Calculated properties

Q: What does r²SCAN give for CoMnP2Zr (space group No. 119)?
A: The formation energy from the elements is -0.84 eV atom⁻¹.